| crystal | space group | case | functional | remark | energy of solution ΔE_sol (ZPE not included) [eV] | E_sol incl. r2SCAN ZPE [eV] |
|---|---|---|---|---|---|---|
| W | Im-3m | I trapped at a vacancy, I next to 14 W, including the vacancy's formation, I taken from I2 gas | r2SCAN+rVV10 on rescaled r2SCAN geometries | not checked against measurements | 5.00 | 5.02 |